- GaAlPSb [P3m1], neutral aluminum vacancy (VAl) (next to 1 P and 3 Sb), 48-site supercell: DFT (PBEsol) (remark: doubtful) total spin moment per cell 0.273 μ_B, maximum local spin moment 0.015 μ_B
- Cs2SrMnBr6 [P-3m1], (10-10) surface, 6.7 Å thick layer: PBEsol+DMFT calculated electronic band gap 4.62 eV
- V3Rh5 [Amm2]: optB86b-vdW calculated electronic band gap 0.00 eV
- NbRu5Si4 [P4/mmm], (110) surface, 4.1 Å thick layer: DFT (r2SCAN) average nearest-neighbor distance 2.483 angstrom, extent of the slab's atomic coordinates along the surface normal 2.430 angstrom, shortest interatomic distance 2.448 angstrom
- In5P3Sb2 [C2], (100) surface, 14.5 Å thick layer: HISS+SOC calculated electronic band gap 1.59 eV
- Ta8Au [I4/mmm], (110) surface, 13.6 Å thick layer: hybrid DFT (HSE06) work function Φ 4.82 eV
- CoAuIn3 [P3m1]: PET-OMat-S (machine-learned potential) wavenumber of the lowest-lying optical phonon at the Brillouin zone centre (negative if imaginary) 58.39 cm-1
- HfZn2Ga2 [Cmcm], (001) surface, 7.7 Å film: hybrid DFT (HSE06) DOS near E_F (about ±0.2 eV) 0.355 states/eV per atom
- ScPt5Zn4 [P4/mmm], (110) surface, 4.1 Å film: hybrid DFT (HSE06) DOS near E_F (about ±0.2 eV) 0.314 states/eV per atom
- Pb3SSe2 [C2/c], (010) surface, 12.8 Å thick layer: DFT (PBEsol) VBM depth below vacuum 4.61 eV
- Ba2Zn4Ga3Si [P-4m2], neutral Ga vacancy (5-fold site), 30-atom cell, from the pure elements: r2SCAN+SOC (remark: doubtful: it includes the strain energy of another functional's geometry) E_form 1.45 eV
- Co3Pd [P-6m2]: hybrid DFT (HSE06) calculated electronic band gap 0.00 eV